Q: What does mBEEF give for CuLiNi4 (space group P2/m, monoclinic) (remark: doubtful: it includes the strain energy of another functional's geometry)?
A: The alloy formation enthalpy from the P-3m1 parent compounds Ni2Cu and Ni2Li is -53.47 meV per atom.